{"formula": "hexagonal La₆CoSn₂", "sg": "P-62m", "case": "+1.5% (0001) biaxial strain", "xc": "AM05", "N(E) within ~0.2 eV of E_F [states/eV per atom]": 1.412}